## Pb4MgTiNb2O12 [Pmm2]
r²SCAN results
formation energy: -2.36 eV per atom

## BaSr2(BO3)2 [C2/m]
r²SCAN results
quadrupole coupling size (Sr): 46.4 MHz
highest NQR line (Sr): 7.73 MHz
field gradient Vzz (B): 2.66 ×10²¹ V/m²
field gradient's asymmetry (B): 0.15
quadrupole coupling size (B): 2.61 MHz
highest NQR line (B): 1.31 MHz

## Bi1 F6 O2 [#2]
r²SCAN+rVV10 results
gap slope with pressure: 22.7 meV/GPa
calculated gap slope with log volume: -0.43 eV
calculated least direct gap slope with log volume: -0.43 eV
log moment slope with log volume: 0.12
hydrostatic bulk modulus: 18.9 GPa

## La1 Rb1 S4 Sn1 [#11]
r²SCAN+rVV10 results
electron mass (along b): 0.50 m_e
electron mass (at 6° from a): 0.85 m_e
electron mass (at 6° from the normal to the ab plane): 5.3 m_e